Computed values

## PtHfS$_4$, two-dimensional crystal
LDA results
remark: doubtful: it includes the strain energy of another functional's geometry
formation energy: -1.05 eV/atom

## SnS2 (Pbcn)
PBEsol results
remark: doubtful: it includes the strain energy of another functional's geometry
formation energy: -0.27 eV/atom
expt.: SnS2 (P-3m1): formation enthalpy = -167 kJ/mol (298 K)

## Ru$_2$TaTi (P4/mmm)
PET-MAD-S 1.6 (machine-learned potential) results
formation energy: -0.62 eV/atom

## Au3In3Sb2 (Pmm2)
PBE results
formation energy: -0.06 eV/atom

## WMo$_2$O$_9$ (P$\bar{3}$m1)
PBE results
formation energy: -1.97 eV/atom

## MnNi (R$\bar{3}$m)
r2SCAN results
remark: doubtful
formation energy: 0.36 eV/atom

## β-GaInO$_3$
LDA results
remark: doubtful: it includes the strain energy of another functional's geometry
formation energy: -2.08 eV/atom

## TiMoN2 (P-6m2)
LDA results
remark: doubtful: it includes the strain energy of another functional's geometry
formation energy: -1.67 eV/atom

## akimotoite (MgSiO3) (R-3)
RPBE+D3 results
remark: doubtful: it includes the strain energy of another functional's geometry
formation energy: -2.63 eV/atom
expt.: formation enthalpy = -1509 kJ/mol (akimotoite, 298 K)

## InScSe$_3$ (P3m1)
LDA results
remark: doubtful: it includes the strain energy of another functional's geometry
formation energy: -1.08 eV/atom

## Ir$_3$Ru$_7$ (P3m1)
MACE-MPA-0 (machine-learned potential) results
formation energy: -0.02 eV/atom

## BiAgRb$_2$Br$_6$ (P4/mmm)
LDA results
formation energy: -1.30 eV/atom

## Cs2PbCdCl6 (P4/mmm)
PET-OMat-S (machine-learned potential) results
formation energy: -1.67 eV/atom

## PbHf$_2$Si$_3$N$_8$ (C2)
PBEsol results
remark: doubtful
formation energy: -0.87 eV/atom

## α-Ga$_2$O$_3$
SevenNet-l3i5 (machine-learned potential) results
formation energy: -1.82 eV/atom
expt.: Ga2O3 (C2/m): formation enthalpy = -1089 kJ/mol (298.15 K)

## Ga$_3$In$_3$Se$_2$STe$_3$, two-dimensional crystal
PBE results
remark: doubtful: it includes the strain energy of another functional's geometry
formation energy: -0.36 eV/atom

## SnK$_4$SiO$_6$ (P2$_1$/m)
SevenNet-0+D3(BJ) (machine-learned potential) results
formation energy: -2.04 eV/atom

## Ga$_2$AlIn$_2$As$_4$Sb (Cm)
r2SCAN results
formation energy: -0.40 eV/atom

## Al$_3$NPAs (P3m1)
r2SCAN results
formation energy: -0.64 eV/atom

## SiGe (R$\bar{3}$m)
PBE results
formation energy: 0.02 eV/atom

## TaCu$_3$TeSe$_3$ (R3m)
PET-OMat-S+D3(BJ) (machine-learned potential) results
formation energy: -0.36 eV/atom

## Hf3Nb5N8 (Amm2)
PBE results
formation energy: -1.32 eV/atom

## Al$_4$CuPt (R$\bar{3}$m)
PET-OMAD-S (machine-learned potential) results
formation energy: -0.51 eV/atom

## Ga$_7$AlAs$_4$Sb$_4$ (Pm)
AM05 results
formation energy: -0.22 eV/atom